Task: estimate the HISS result for near-interfacial C_i defect in an a-Al2O3/a-InGaZn4O7 stack (1.3 Å into the amorphous Al2O3 from interface 2, bonded to 2 O + 1 Zn at charge +2, bonded to 1 Al + 1 In + 2 O at charge 0) (remark: one site in one model; a metastable level in HSE06; includes a wider rearrangement of the stack; not converged with the cell's size; the same calculation in HSE06 missed its lab check).
Answer: +1/0 trap level above the valence band edge of amorphous InGaZn4O7 3.07 eV

Task: estimate the HISS result for N on O's site near the interface of amorphous HfO2 on amorphous InGaZn4O7 (1.9 Å into the amorphous InGaZn4O7 from interface 2, at a site bonded to 1 Ga + 1 In + 2 Zn) (remark: one site in one model; a metastable level in HSE06; a nearby site is lower; a lower state of another sort isn't counted; includes a wider rearrangement of the stack; not converged with the cell's size; the same calculation in HSE06 missed its lab check).
Answer: +4/+3 trap level above the valence band edge of amorphous InGaZn4O7 2.39 eV